DFT results

crystal, symmetry, method, remark, ΔEf [eV per atom]
Sr2CdAl7, P-4m2, DFT-LDA, doubtful: it includes the strain energy of another functional's geometry, -0.26
Hf5Mn4Ru, "P4/mmm, No. 123", MACE-MPA-0 (machine-learned potential), -, -0.31
Y2STeH2, "P-3m1, No. 164", r2SCAN meta-GGA, -, -1.54
V3Co4Si, "Pmmm, No. 47", SOGGA, doubtful: it includes the strain energy of another functional's geometry, -0.27
Ag8In3Au, "R3m, No. 160", HSE06 hybrid DFT, -, 0.05
Rh8Fe, I4/mmm, GGA-PBEsol, -, -0.01
Rb2CdSiTe4, I-42m, r2SCAN meta-GGA, -, -0.76
AuGaS2, "I-42d, No. 122", r2SCAN meta-GGA, -, -0.46